DFT results

- In2Cr3O12 in R-3: hybrid DFT (HSE06) calculated lowest direct bandgap 3.91 eV
- indium selenide (In3Se2) in R-3m: r²SCAN+rVV10 volumetric mass density 6.33 g cm⁻³, energy relative to the most stable decomposition products 40 meV/atom, cohesive energy (E_coh) 3.15 eV per atom, density of states at the Fermi energy 0.24 per eV per atom
- ZrTiNbN4 in P2/m: DFT (r2SCAN) E_form -1.44 eV per atom
- Cu16InB15S32 in P-4: B3LYP volumetric mass density 3.95 g cm⁻³, energy relative to the most stable decomposition products 79 meV/atom
- Si3As4O12 in I-43d: DFT (r2SCAN) E_form -2.05 eV per atom
- Mg18GeSe6S13 in R3: r²SCAN+rVV10 atomic volume 18.5 Å³ per atom
- barium hafnium nitride (BaHfN2) in P6_3/mmc: r²SCAN+rVV10 net magnetic moment μ 0.00 μB per atom
- LaCuS2 in P21/c, (001) surface: DFT (r2SCAN) specific surface energy 0.61 J/m^2